Calculated properties

According to r²SCAN+rVV10, polar orthorhombic (Pca21) Hf0.5Zr0.5O2 (stress-free, one quasi-random Hf16Zr16O64 cell, uniform polarization reversal with the polar and spacer layers swapping roles) (remark: not checked against measurements; another path to the same state is lower) has a ferroelectric switching energy barrier of 98.3 meV per formula unit.
At the LDA level, wurtzite-structure ZnO with 33.3% of its cation sites occupied by Sr (σ = 0, Zn32Sr16O48 SQS (one configuration), lowest path found for P reversal of 48 f.u., no constraint on the path) (remark: not checked against measurements; the path passes a structure below both polar states) shows a ferroelectric switching energy barrier of 10.1 meV per formula unit.
According to r²SCAN+rVV10, wurtzite AlN with Ca on 8.33% of the cation sites and Hf on 8.33% of the cation sites (stress-free, one quasi-random Al40Ca4Hf4N48 cell, uniform polarization reversal through the layered hexagonal structure) (remark: not checked against measurements) has a ferroelectric switching energy barrier of 191.1 meV per formula unit, a reaction energy of polarization switching, E_final − E_initial, without dopant rearrangement of 15.9 meV per formula unit and a half of the polarisation reversal 2P_s along the c-axis of 122.4 μC/cm2.
According to PBEsol, polar orthorhombic (Pca21) HfO2 ((001) film at 0% biaxial strain, uniform polarization reversal through the tetragonal structure) (remark: not checked against measurements) has a ferroelectric switching energy barrier of 82.9 meV per formula unit and a half of the polarisation reversal 2P_s along the c-axis of 54.4 μC/cm2.
At the PBEsol level, wurtzite-structure GaN with 2.08% of its cation sites occupied by B (zero external stress, single Ga47BN48 SQS cell, concerted ferroelectric switching via layered hexagonal geometry) (remark: not checked against measurements) shows a ferroelectric switching energy barrier of 460.6 meV per formula unit and a reaction energy of polarization switching, E_final − E_initial, without dopant rearrangement of 0.0 meV per formula unit.
According to HSE06 on r²SCAN+rVV10 geometries, wurtzite-structure Ga0.75Sc0.25N with 2.08% of its cation sites occupied by La (σ = 0, Ga35Sc12LaN48 SQS (one configuration), lowest path found for P reversal of 48 f.u., no constraint on the path) (remark: not checked against measurements) has a ferroelectric switching energy barrier of 87.7 meV per formula unit.
According to r2SCAN, wurtzite Al0.75Sc0.25N with Y on 16.7% of the cation sites ((0001) film at 0% biaxial strain, one quasi-random Al28Sc12Y8N48 cell, uniform polarization reversal through the layered hexagonal structure) (remark: not checked against measurements) has a ferroelectric switching energy barrier of 246.4 meV per formula unit and a reaction energy of polarization switching, E_final − E_initial, without dopant rearrangement of -2.1 meV per formula unit.
According to PBEsol, polar Pca2₁ Hf0.5Zr0.5O2 containing Mg on 3.12% of cation sites together with compensating O-site vacancies on 1.56% of O sites (all stresses relaxed to zero, one SQS model Zr16Hf15MgO63, homogeneous (not domain-wall) switching with polar and spacer layers swapped) (remark: not checked against measurements; another path to the same state is lower) has a ferroelectric switching energy barrier of 101.8 meV per formula unit.
According to r²SCAN+rVV10, Pca2₁ HfO2 with Al on 12.5% and Nb on 12.5% of the cation sites (zero stress, single Hf24Al4Nb4O64 SQS, homogeneous polarization switching via the tetragonal phase) (remark: not checked against measurements; the tetragonal structure is distorted) has a ferroelectric switching energy barrier of 23.6 meV per formula unit, a reaction energy of polarization switching, E_final − E_initial, without dopant rearrangement of -10.7 meV per formula unit and a half of the polarisation reversal 2P_s along the c-axis of 35.6 μC/cm2.
According to PBEsol, wurtzite-structure GaN with 16.7% of its cation sites occupied by La ((0001) layer under equibiaxial strain of 0%, one Ga40La8N48 special quasi-random cell, domain-wall-free polarity inversion through the h-BN-like layered structure) (remark: not checked against measurements) has a ferroelectric switching energy barrier of 423.4 meV per formula unit, a reaction energy of polarization switching, E_final − E_initial, without dopant rearrangement of 8.9 meV per formula unit and a half of the polarisation reversal 2P_s along the c-axis of 119.8 μC/cm2.
At the r2SCAN level, polar orthorhombic (Pca21) Hf0.5Zr0.5O2 with S on 3.12% of the anion sites (stress-free, one quasi-random Hf16Zr16O62S2 cell, uniform polarization reversal with the polar and spacer layers swapping roles) (remark: not checked against measurements) shows a ferroelectric switching energy barrier of 69.3 meV per formula unit, a reaction energy of polarization switching, E_final − E_initial, without dopant rearrangement of 35.9 meV per formula unit and a half of the polarisation reversal 2P_s along the c-axis of 52.7 μC/cm2.
According to r2SCAN, w-Al0.67Sc0.33N:(Ti,C) with Ti substituting 4.17% of cations and C substituting 4.17% of anions (σ = 0, Al30Sc16Ti2C2N46 SQS (one configuration), lowest path found for P reversal of 48 f.u., no constraint on the path) (remark: not checked against measurements) has a ferroelectric switching energy barrier of 77.8 meV per formula unit.
According to LDA, polar Pca2₁ Hf0.5Zr0.5O2 containing La on 6.25% of cation sites together with compensating O-site vacancies on 1.56% of O sites ((001) layer under equibiaxial strain of -3%, one Hf15Zr15La2O63 special quasi-random cell, domain-wall-free switching through Pbcm with oxygen displaced across the cation layers) (remark: not checked against measurements) has a ferroelectric switching energy barrier of 103.5 meV per formula unit, a reaction energy of polarization switching, E_final − E_initial, without dopant rearrangement of 5.1 meV per formula unit and a half of the polarisation reversal 2P_s along the c-axis of 64.5 μC/cm2.
At the r2SCAN level, wurtzite-structure Al0.67Sc0.33N with 12.5% of its cation sites occupied by Lu (zero external stress, single Al26Sc16Lu6N48 SQS cell, concerted ferroelectric switching via layered hexagonal geometry) (remark: not checked against measurements) shows a ferroelectric switching energy barrier of 80.3 meV per formula unit, a reaction energy of polarization switching, E_final − E_initial, without dopant rearrangement of 5.0 meV per formula unit and a half of the polarisation reversal 2P_s along the c-axis of 96.3 μC/cm2.
According to r2SCAN, Pca2₁ Hf0.5Zr0.5O2 with Ga on 12.5% and Ta on 12.5% of the cation sites (all stresses relaxed to zero, one SQS model Hf12Zr12Ga4Ta4O64, homogeneous (not domain-wall) switching with polar and spacer layers swapped) (remark: not checked against measurements; another path to the same state is lower) has a ferroelectric switching energy barrier of 13.3 meV per formula unit.
At the r²SCAN+rVV10 level, polar orthorhombic (Pca21) Hf0.5Zr0.5O2 with Sc on 6.25% of the cation sites and compensating vacancies on 1.56% of the O sites ((111) film at -1% biaxial strain, one quasi-random Hf15Zr15Sc2O63 cell, uniform polarization reversal through the tetragonal structure) (remark: not checked against measurements) shows a ferroelectric switching energy barrier of 47.3 meV per formula unit, a reaction energy of polarization switching, E_final − E_initial, without dopant rearrangement of 5.5 meV per formula unit, a half of the polarisation reversal 2P_s along the c-axis of 52.0 μC/cm2 and an out-of-plane component of the spontaneous polarization (Ps) of 30.6 μC/cm2.
At the r²SCAN+rVV10 level, polar orthorhombic (Pca21) ZrO2 with Y on 6.25% of the cation sites and compensating vacancies on 1.56% of the O sites ((111) film at 0% biaxial strain, one quasi-random Zr30Y2O63 cell, uniform polarization reversal with the polar and spacer layers swapping roles) (remark: not checked against measurements) shows a ferroelectric switching energy barrier of 32.9 meV per formula unit, a reaction energy of polarization switching, E_final − E_initial, without dopant rearrangement of 16.0 meV per formula unit, a half of the polarisation reversal 2P_s along the c-axis of 47.6 μC/cm2 and an out-of-plane component of the spontaneous polarization (Ps) of 27.7 μC/cm2.
According to LDA, polar Pca2₁ HfO2 containing Ba on 6.25% of cation sites together with compensating O-site vacancies on 3.12% of O sites (cell relaxed to zero stress, single Hf30Ba2O62 SQS, all units switched together through Pbcm, oxygen penetrating the cation planes) (remark: not checked against measurements) has a ferroelectric switching energy barrier of 137.0 meV per formula unit, a reaction energy of polarization switching, E_final − E_initial, without dopant rearrangement of 0.0 meV per formula unit and a half of the polarisation reversal 2P_s along the c-axis of 61.0 μC/cm2.
According to HSE06 on r²SCAN+rVV10 geometries, La- and F-doped o-Hf0.5Zr0.5O2 (Pca2₁), La on 6.25% of cation sites and F on 3.12% of anion sites (zero stress, single Hf15Zr15La2O62F2 SQS, homogeneous polarization switching via the tetragonal phase) (remark: not checked against measurements) has a ferroelectric switching energy barrier of 48.8 meV per formula unit.
According to r²SCAN+rVV10, wurtzite-structure AlN with 16.7% of its cation sites occupied by Sc ((0001) film biaxially strained by +2%, one Al40Sc8N48 SQS, P reversal in 48 f.u., lowest path found, path unconstrained) (remark: not checked against measurements) has a ferroelectric switching energy barrier of 67.6 meV per formula unit.
At the r2SCAN level, ZrO2:Sn (polar orthorhombic, Pca2_1) with Sn on 3.12% of cation sites and 3.12% of O sites vacant, the vacancies uncompensated (all stresses relaxed to zero, one SQS model Zr31SnO62, homogeneous (not domain-wall) switching with polar and spacer layers swapped) (remark: not checked against measurements) shows a ferroelectric switching energy barrier of 29.4 meV per formula unit, a reaction energy of polarization switching, E_final − E_initial, without dopant rearrangement of -0.1 meV per formula unit and a half of the polarisation reversal 2P_s along the c-axis of 49.0 μC/cm2.
At the HSE06 on r²SCAN+rVV10 geometries level, polar orthorhombic (Pca21) ZrO2 with La on 3.12% of the cation sites, Y on 3.12% of the cation sites and compensating vacancies on 1.56% of the O sites (stress-free, one quasi-random Zr30LaYO63 cell, uniform polarization reversal with the polar and spacer layers swapping roles) (remark: not checked against measurements) shows a ferroelectric switching energy barrier of 35.9 meV per formula unit.
At the HSE06 on r²SCAN+rVV10 geometries level, wurtzite Al0.67Sc0.33N with Zn on 12.5% of the cation sites and compensating vacancies on 4.17% of the N sites (stress-free, one quasi-random Al26Sc16Zn6N46 cell, uniform polarization reversal through the layered hexagonal structure) (remark: not checked against measurements) shows a ferroelectric switching energy barrier of 49.2 meV per formula unit.
At the r2SCAN level, wurtzite GaN with In on 16.7% of the cation sites (stress-free, one quasi-random Ga40In8N48 cell, uniform polarization reversal through the layered hexagonal structure) (remark: not checked against measurements) shows a ferroelectric switching energy barrier of 462.9 meV per formula unit, a reaction energy of polarization switching, E_final − E_initial, without dopant rearrangement of 0.1 meV per formula unit and a half of the polarisation reversal 2P_s along the c-axis of 128.1 μC/cm2.
At the r2SCAN level, Si-doped Pca21 HfO2, 12.5% of cation sites, with (100)-layered dopants occupying adjacent cation planes in sequence (zero stress, Hf28Si4O64 supercell, lowest-energy unconstrained polarization switching path found for 32 formula units) (remark: not checked against measurements; the saddle is unconfirmed) shows a ferroelectric switching energy barrier of 24.4 meV per formula unit.
According to r2SCAN, polar Pca2₁ Hf0.5Zr0.5O2 containing Al on 6.25% of cation sites together with compensating O-site vacancies on 1.56% of O sites ((111) epitaxial film, biaxial strain of -1%, alloy modelled by one Hf15Zr15Al2O63 SQS, spatially uniform switching where the spacer layers turn polar and the polar layers turn into spacers) (remark: not checked against measurements) has a ferroelectric switching energy barrier of 30.8 meV per formula unit, a reaction energy of polarization switching, E_final − E_initial, without dopant rearrangement of 15.9 meV per formula unit and a half of the polarisation reversal 2P_s along the c-axis of 39.5 μC/cm2.
At the PBEsol level, charge-compensated Al/Si co-doped polar orthorhombic Hf0.5Zr0.5O2 (Pca2_1) with Al on 6.25% and Si on 3.12% of cation sites and vacancies on 1.56% of O sites (cell relaxed to zero stress, single Zr15Hf14Al2SiO63 SQS, all units switched together through Pbcm, oxygen penetrating the cation planes) (remark: not checked against measurements; the polar phase is strongly distorted) shows a ferroelectric switching energy barrier of 151.8 meV per formula unit, a reaction energy of polarization switching, E_final − E_initial, without dopant rearrangement of 16.2 meV per formula unit and a half of the polarisation reversal 2P_s along the c-axis of 80.7 μC/cm2.
At the LDA level, Pca2₁ Hf0.5Zr0.5O2 with Lu on 3.12% and Ta on 3.12% of the cation sites (all stresses relaxed to zero, one SQS model Hf15Zr15LuTaO64, homogeneous (not domain-wall) switching with polar and spacer layers swapped) (remark: not checked against measurements; the band's highest image may be no saddle; another path to the same state is lower) shows a ferroelectric switching energy barrier of 138.7 meV per formula unit.
At the HSE06 on r²SCAN+rVV10 geometries level, polar Pca2₁ ZrO2 containing Al on 6.25% of cation sites together with compensating O-site vacancies on 1.56% of O sites ((111) layer under equibiaxial strain of +2%, one Zr30Al2O63 special quasi-random cell, domain-wall-free switching through Pbcm with oxygen displaced across the cation layers) (remark: not checked against measurements; the polar phase is strongly distorted) shows a ferroelectric switching energy barrier of 174.7 meV per formula unit.
According to HSE06 on r²SCAN+rVV10 geometries, polar orthorhombic (Pca21) HfO2 with Sn on 6.25% of the cation sites and uncompensated vacancies on 3.12% of the O sites (stress-free, one quasi-random Hf30Sn2O62 cell, uniform polarization reversal through the tetragonal structure) (remark: not checked against measurements; the tetragonal structure is distorted) has a ferroelectric switching energy barrier of 72.7 meV per formula unit.
According to PBEsol, polar Pca2₁ ZrO2 containing Mn on 9.38% of cation sites together with compensating O-site vacancies on 4.69% of O sites (cell relaxed to zero stress, single Zr29Mn3O61 SQS, all units switched together through Pbcm, oxygen penetrating the cation planes) (remark: not checked against measurements; a more distorted form of the stress-free polar phase is lower) has a ferroelectric switching energy barrier of 138.1 meV per formula unit, a reaction energy of polarization switching, E_final − E_initial, without dopant rearrangement of 29.1 meV per formula unit and a half of the polarisation reversal 2P_s along the c-axis of 71.6 μC/cm2.
At the HSE06 on r²SCAN+rVV10 geometries level, polar orthorhombic (Pca21) Hf0.5Zr0.5O2 with Ge on 6.25% of the cation sites ((001) film at +1% biaxial strain, one quasi-random Hf15Zr15Ge2O64 cell, uniform polarization reversal with oxygen crossing the cation planes, through Pbcm) (remark: not checked against measurements) shows a ferroelectric switching energy barrier of 222.8 meV per formula unit.